Simulation summary

compound  symmetry  case  method  result
YLuO3  #164  4:4 superlattice  DFT (PBE)  density ρ 7.839 g cm⁻³; mean distance to the closest neighbouring atom 2.249 Å; cell parameter a 3.618 Å; lattice parameter c 23.31 Å; average distance from Y to its 7 nearest neighbors 2.372 Å; average distance from Lu to its 7 nearest neighbors 2.335 Å
Zr2MoWN4  #187  2:2 superlattice  DFT (PBE)  density ρ 8.325 g cm⁻³; mean distance to the closest neighbouring atom 2.117 Å; cell parameter a 3.667 Å; lattice parameter c 17.76 Å; average distance from W to its 5 nearest neighbors 2.151 Å; average distance from Mo to its 5 nearest neighbors 2.166 Å
Co2AgPd  #187  3:3 superlattice  DFT (PBE)  density ρ 9.870 g cm⁻³; mean distance to the closest neighbouring atom 2.659 Å; cell parameter a 2.705 Å; lattice parameter c 26.45 Å; average distance from Ag to its 12 nearest neighbors 2.740 Å; average distance from Pd to its 12 nearest neighbors 2.668 Å
NbWS2Te2  R3m  1 + 1 superlattice  PBE+D3(BJ)  density ρ 7.902 g cm⁻³; mean distance to the closest neighbouring atom 2.546 Å; cell parameter a 3.397 Å; lattice parameter c 37.59 Å; average distance from W to its 6 nearest neighbors 2.582 Å; average distance from Nb to its 6 nearest neighbors 2.616 Å